Computed values

tetragonal Cu3PS4 [I-42m, #121] by DFT-r2SCAN => Kurtz–Perry effective second-harmonic generation coefficient d_KP 19.2 pm/V, maximum second-order NLO coefficient d for co-polarized fundamental and SH waves 26.2 pm/V, Miller coefficient 0.036 pm/V
monoclinic Cu2ZnSiSeS3 [Cm, #8] by DFT-r2SCAN => Kurtz–Perry effective second-harmonic generation coefficient d_KP 5.15 pm/V, maximum second-order NLO coefficient d for co-polarized fundamental and SH waves 10.1 pm/V, Miller coefficient 0.023 pm/V
tetragonal Ag5BiF8 [I-4m2, #119] by DFT-r2SCAN => Kurtz–Perry effective second-harmonic generation coefficient d_KP 1.60 pm/V, maximum second-order NLO coefficient d for co-polarized fundamental and SH waves 2.19 pm/V, Miller coefficient 0.077 pm/V
orthorhombic BaZn2Si2O7 [Cmcm, #63] by DFT-r2SCAN => Kurtz–Perry effective second-harmonic generation coefficient d_KP 0.00 pm/V, maximum second-order NLO coefficient d for co-polarized fundamental and SH waves 0.00 pm/V
orthorhombic Cd3SeS2 [Fdd2, #43] by DFT-r2SCAN => Kurtz–Perry effective second-harmonic generation coefficient d_KP 16.5 pm/V, maximum second-order NLO coefficient d for co-polarized fundamental and SH waves 22.6 pm/V, Miller coefficient 0.147 pm/V
orthorhombic MgBeTe2 [Pmn21, #31] by DFT-r2SCAN => Kurtz–Perry effective second-harmonic generation coefficient d_KP 7.99 pm/V, maximum second-order NLO coefficient d for co-polarized fundamental and SH waves 12.3 pm/V, Miller coefficient 0.066 pm/V
CaMg2MoN4 [Pmn21] by DFT-r2SCAN => Kurtz–Perry effective second-harmonic generation coefficient d_KP 4.67 pm/V, maximum second-order NLO coefficient d for co-polarized fundamental and SH waves 6.26 pm/V, Miller coefficient 0.077 pm/V
LiGaO2 [Pna21] by DFT-r2SCAN => Kurtz–Perry effective second-harmonic generation coefficient d_KP 0.44 pm/V, maximum second-order NLO coefficient d for co-polarized fundamental and SH waves 1.02 pm/V, Miller coefficient 0.047 pm/V